{"formula": "beta-Ga2O3", "case": "N in an interstitial position (N_i), neutral, 1 unpaired electron, 1e20 defects/cm³, averaged over directions", "xc": "r2SCAN + T-matrix and Boltzmann transport", "remark": "this method missed its lab check; leaves out scattering by the defect's spin or reorientation; probably a little high, from the phonon mesh", "suppression of the phonon thermal conductivity at 300 K [%]": 11, "Δ(1/κ) at 300 K [m K/kW]": 6.9}
{"formula": "cubic In2O3", "case": "Bi substitutional on In (Bi_In), C2-symmetric In site, charge +2, no free-carrier scattering, 1e20 defects/cm³", "xc": "PBEsol (partly with r2SCAN force constants) + T-matrix and Boltzmann transport", "remark": "the same calculation in r2SCAN missed its lab check on dopants that give free carriers; the defect's scattering is probably a little low", "suppression of the phonon thermal conductivity at 300 K [%]": 8.9, "Δ(1/κ) at 300 K [m K/kW]": 7.6}
{"formula": "4H-SiC", "sg": "#186", "case": "Y substitutional on Si (Y_Si), 4H polytype, quasi-cubic (k) Si site, neutral, 1 unpaired electron, 1e20 defects/cm³, averaged over directions", "xc": "r2SCAN + T-matrix and Boltzmann transport", "remark": "this method missed its lab check; leaves out scattering by the defect's spin or reorientation; rough, as its electronic state depends on the k-points", "suppression of the phonon thermal conductivity at 300 K [%]": 68, "Δ(1/κ) at 300 K [m K/kW]": 5.0}